Simulation summary

Q: What does ωB97X-D3(BJ) give for the product complex of the gas-phase ligand exchange Nb((CH3)3CN)(N(CH3)2)3 + AlH3 → NbH((CH3)3CN)(N(CH3)2)2 + AlH2(N(CH3)2) (singlet)?
A: The r(Al–N) for the bond made in the reaction is 1.92 Å and the Mayer bond order (MBO) of the Al–N bond created during the reaction is 0.67.

Task: estimate the PBEsol result for wurtzite AlN with In on 8.33% of the cation sites ((0001) film at -3% biaxial strain, one quasi-random Al44In4N48 cell, single domain) (remark: the same calculation in r2SCAN+rVV10 missed its lab check).
Answer: clamped-film piezoelectric coefficient d33,f along the film normal 2.36 pm/V

Task: estimate the CCSD(T)//ωB97X-D3(BJ) result for the Cl⁻ + TiH⁺ ion-pair channel of gas-phase TiHCl under electron impact (remark: not checked against measurements).
Answer: thermodynamic threshold (T = 0 K) 8.05 eV

Q: What does r²SCAN with a full core hole give for an O atom (neighbours Ga at 1.91 Å (which has 4 O), In at 2.21 Å (4 O), In at 2.33 Å (6 O), In at 2.42 Å (6 O); 1.95 Å from the defect) at an O vacancy (charge +2; the missing O was bonded to 3 In and 1 Zn; nearest metals In at 2.2 Å, Zn at 2.3 Å, In at 2.4 Å, In at 2.6 Å and Ga at 3.1 Å) in amorphous InGaZnO₄ (broadening of 1 eV, energy axis shifted so the ZnO peak matches experiment) (remark: not checked against measurements; a learned potential made the glass)?
A: The O K-edge σ_abs at peak 1 of 3 is 1.19 Mb, the O K-edge XAS intensity at the top of peak 2 of 3 (as a cross section) is 0.47 Mb and the O K-edge absorption cross section at the 3rd of 3 peaks is 0.41 Mb.

Q: What does DD-r²SCAN give for P at an interstitial site (Pᵢ) in zinc-blende Si₀.₅Ge₀.₅ (F-43m) (ordered alloy, lowest-energy configuration along the migration path) (remark: a rival form or path lies close; not checked against measurements)?
A: The min eig(P_ij), elastic dipole tensor, q = +1, E_F − E_VBM = 0 (positive for expansion) is 6.8 eV, the intermediate principal component of the defect elastic dipole in charge state +1, Fermi energy at the valence-band maximum, positive for a defect that expands the host is 10.5 eV and the P_1 in the +1 charge state for E_F = E_v (elastic dipole principal values ordered P_1 ≥ P_2 ≥ P_3, positive for dilatation of the crystal) is 19.7 eV.

Task: estimate the r2SCAN result for a Zn atom (bonded to 4 O; to 5 O without the defect; 2.56 Å from the defect) at an O vacancy (charge +2; the missing O was bonded to 1 Ga and 3 Zn; nearest metals Zn at 2.2 Å, Zn at 2.4 Å, Ga at 2.4 Å, Zn at 2.6 Å and Ga at 3.1 Å) in amorphous multicomponent oxide with In, Ga and Zn cations in a mole ratio of 1:1:4 (remark: not checked against measurements; a learned potential made the glass; without the cell's charged background, about 0.2 eV higher per unit of positive charge; with the core hole its sign may differ).
Answer: Zn 1s XPS binding energy shift (initial-state approximation) referenced to the mean of all Zn sites in the defect-free film 0.41 eV and Zn 1s BE shift (initial state only, same atom, defective minus pristine) 0.31 eV

Q: What does ωB97X-D3(BJ) give for gaseous Si(NSi2H6) (name: (disilylamido)silicon)?
A: The Hirshfeld partial charge on the central silicon atom is 0.15 e, the Hirshfeld charge on the disilylamido ligand is -0.15 e, the Hirshfeld spin population on the central Si atom is 0.82 and the Hirshfeld spin population on the disilylamido ligand is 0.18.

Task: estimate the r²SCAN+rVV10//rev-vdW-DF2 result for *CCHC(C)CHO → *CCHC(C)CO + *H over Ru(10-11) (remark: the same calculation in rev-vdW-DF2 missed its lab check).
Answer: reaction barrier measured from the adsorbed reactant 0.79 eV

Q: What does HSE06 on r²SCAN+rVV10 geometries give for polar orthorhombic (Pca21) HfO2 with Se on 6.25% of the anion sites (tetragonal-phase-mediated homogeneous ferroelectric switching, Hf₃₂O₆₀Se₄ supercell, zero external stress) (remark: the tetragonal structure is no minimum here, so the path may pass by others)?
A: The calculated VBM–CBM gap (at the transition state) is 3.35 eV.

Task: estimate the r²SCAN+rVV10 result for the reaction IiPr → C9H15N2* + H* (by C-H scission; IiPr = 1,3-diisopropylimidazol-2-ylidene) on bare Mo(110) surface (1.12 nm² supercell) (remark: this method missed its lab check on barriers).
Answer: transition-state energy relative to the adsorbed state 0.76 eV and TS energy relative to separated reactants -3.10 eV

Q: What does r²SCAN with semicore states give for a Ga atom (bonded to 4 O at 1.83 to 1.92 Å) in amorphous multicomponent oxide with In, Ga and Zn cations in a mole ratio of 4:2:3 (pristine, quenched model 6) (remark: such values missed their lab check; a learned potential made the glass)?
A: The NQCC C_Q for Ga-71 is 22.1 MHz.

Task: estimate the optB88-vdW//rev-vdW-DF2 result for adsorbed CCO on Ir(211) (remark: the same calculation in rev-vdW-DF2 missed its lab check).
Answer: reaction energy to form it from the gases CH₄, H₂O and H₂ 2.70 eV

Task: estimate the ωB97X-D3(BJ) result for gaseous Ti(OH)⁻ (triplet, anion of: hydroxotitanium).
Answer: zero-point vibrational energy (ZPVE) 0.303 eV

Q: What does r2SCAN give for Si3Ge (P-4m2) with Ga on 3.12% of the Ge sites (3.8×10²⁰ cm⁻³) (ordered alloy, periodic array of neutral dopants, at the undoped r2SCAN lattice) (remark: not checked against measurements)?
A: The spin-orbit correction to the Fermi level's depth below the valence band maximum of the undoped host with rigid bands at the same hole density is 0.036 eV.

Task: estimate the optB88-vdW//rev-vdW-DF2 result for the reaction C2H5* → CH3CH* + H* on Si-terminated MnP-type RhSi(011) (axes b < a < c) (remark: the same calculation in rev-vdW-DF2 missed its lab check).
Answer: reaction barrier measured from the adsorbed reactant 1.26 eV

Task: estimate the r2SCAN result for a Ga atom (bonded to 4 O; 2.51 Å from the defect) at interstitial H (charge -1; as a hydroxyl; nearest metals Ga at 2.4 Å, Ga at 2.5 Å, Ga at 2.5 Å, Ga at 2.7 Å and In at 3.3 Å) in amorphous multicomponent oxide with In, Ga and Zn cations in a mole ratio of 1:3:2 (remark: not checked against measurements; a learned potential made the glass; it may ionize in a larger cell; metals trap two of the electrons, and in HSE06 such forms are almost never as stable as charge +1; without the cell's charged background, about 0.2 eV higher per unit of positive charge; with the core hole its sign may differ).
Answer: Ga 1s XPS binding energy shift (initial-state approximation) referenced to the mean of all Ga sites in the defect-free film 0.17 eV and Ga 1s BE shift (initial state only, same atom, defective minus pristine) 0.26 eV

Q: What does r2SCAN give for wurtzite GaN with Zn on 16.7% of the cation sites and Zr on 16.7% of the cation sites ((0001) film at +2% biaxial strain, one quasi-random Ga32Zn8Zr8N48 cell, single domain) (remark: not checked against measurements)?
A: The elastic stiffness C11 is 268 GPa, the elastic stiffness C12 is 113 GPa, the elastic stiffness C13 is 103 GPa, the elastic stiffness C33 is 233 GPa and the elastic stiffness C44 is 83 GPa.

Q: What does r²SCAN molecular dynamics give for the recoil ejection of SiCl from the surface of H-passivated Si(111) (one H per top-layer Si) after substitution of Cl for H at 5.2 nm⁻² (1.15 nm² cell, 0 K, one simulation of a 8.998 eV kick along the outward normal to the whole SiCl unit, which is anchored by 3 Si-Si bonds and whose Si sits 2.07 Å below the top atom)?
A: The net spin moment inside the atomic spheres of the SiCl at 9.94 fs is 0.00 Bohr magnetons, the net spin moment inside the atomic spheres of the SiCl at 20.82 fs is 0.00 Bohr magnetons, the net spin moment inside the atomic spheres of the SiCl at 35.24 fs is 0.00 Bohr magnetons, the net spin moment inside the atomic spheres of the SiCl at 50.64 fs is 0.17 Bohr magnetons, the net spin moment inside the atomic spheres of the SiCl at 72.64 fs is 0.10 Bohr magnetons and the net spin moment inside the atomic spheres of the SiCl at 99.04 fs is 0.16 Bohr magnetons.

Q: What does r2SCAN give for a Ga atom (neighbours O at 1.85, 1.85 and 1.87 Å; nearest metal Zn at 2.89 Å; 1.87 Å from the defect) with the most spin in its sphere at an O vacancy (charge +1; the missing O was bonded to 1 In, 1 Ga and 1 Zn; nearest metals Ga at 1.9 Å, Zn at 2.1 Å, Zn at 2.6 Å, In at 3.0 Å and Ga at 3.7 Å) in amorphous multicomponent oxide with In, Ga and Zn cations in a mole ratio of 2:1:2 (remark: a learned potential made the glass; this form is never the stable one in HSE06)?
A: The local s spin magnetization inside the PAW sphere is 0.083 electrons, the p spin population ρ_p inside the atom's PAW sphere is 0.106 electrons and the d-projected spin population within the atomic PAW sphere is 0.009 electrons.

Task: estimate the LDA result for rock-salt MgO ((111) film clamped to the lattice of VN, space group R-3m, pseudocubic axes a ≤ b ≤ c) (remark: the same calculation in PBEsol on the r2SCAN+rVV10 structure missed its lab check).
Answer: ε_∞,aa 3.06, bb component of the electronic dielectric tensor 3.06 and ε_∞ (E ∥ c) 3.06

Task: estimate the ωB97M-V//ωB97X-D3(BJ) result for the gas-phase dissociative electron attachment e⁻ + GaMe2Ph → GaMe2⁻ + Ph (remark: not checked against measurements).
Answer: thermodynamic threshold (T = 0 K) 2.77 eV

Task: estimate the ωB97M-V/C-PCM//B3LYP-D4 result for the aqueous oxidation of the Si-Si bond of Si(SiH3)(NH2)(OH)-SiH3 (a cluster model of silicon with nitrogen) by HO2⁻ (reactants plus 3 explicit H2O, etchant conc. 1 M, multistep oxidative route) (remark: this method missed its lab check).
Answer: free energy of the pre-reaction complex with respect to the isolated reactants at 25 °C -5.4 kJ mol⁻¹, G_rel of the 1st TS (forming Si–O bond, 25 °C, zero at separated reactants) 18.7 kJ mol⁻¹, free energy of the adduct intermediate relative to the isolated reactants at 25 °C -2.2 kJ mol⁻¹, TS2 free energy relative to the sum of the isolated reactants (Si-O forms as Si-Si and O-O break with H transfer, T = 25 °C) 12.6 kJ mol⁻¹ and ΔG(separated reactants → product complex) at 25 °C -551.7 kJ mol⁻¹

Q: What does HSE06 give for a Mn dopant on a W site (MnW) in 2H-WSe₂ (P6₃/mmc) (remark: this method missed its lab check on levels)?
A: The ZPL (h⁺ capture at q = -1) is 0.87 eV, the reorganisation energy λ for hole capture by a centre of charge -1 is 0.06 eV, the PL band maximum ħω_max for radiative capture of a VBM hole in charge state -1 is 0.81 eV and the spectral width of the emission at room temperature (h⁺ capture, initial q = -1) is 0.13 eV.

Task: estimate the r²SCAN+rVV10 result for a C atom (bonded to 2 O and C) of intact adsorbed EtCOOH on pristine CoSi₂(111) terminated by a complete Si–Co–Si triple layer (at a coverage of 0.91/nm²) (remark: at best metastable, as a reacted form is lower).
Answer: d_min(C–O) 1.26 Å, longest C–O bond length 1.29 Å, internuclear distance of the carbon-carbon bond 1.49 Å and height relative to the topmost heavy atom of the surface before adsorption 2.7 Å